Computed values

formula & case & method & remark & total EI cross section (20 eV) [Å²] & total EI cross section (30 eV) [Å²] & total EI cross section (50 eV) [Å²] & total EI cross section (70 eV) [Å²] & total EI cross section (100 eV) [Å²] & total EI cross section (200 eV) [Å²] \\
\hline
gaseous SiF4 & name: silicon tetrafluoride & binary-encounter-Bethe (BEB) theory on Hartree-Fock orbitals with an ωB97M-V threshold & not checked against measurements; its ionization threshold is unsure & 0.329 & 2.06 & 4.21 & 5.23 & 5.78 & 5.49 \\
gaseous HF & name: hydrogen fluoride & binary-encounter-Bethe (BEB) theory on Hartree-Fock orbitals with an ωB97M-V threshold & not checked against measurements & 0.181 & 0.702 & 1.28 & 1.54 & 1.67 & 1.56 \\